Q: What does PBEsol+SOC give for inverse Heusler Mn2CoGe in F-43m (biaxial ε_∥ = -1.5%, (001) plane)?
A: The average DOS within approximately ±0.2 eV of the Fermi level is 0.805 states/eV per atom, the maximum site-projected spin moment is 2.608 μB and the magnitude of the largest atomic orbital magnetic moment is 0.024 μB.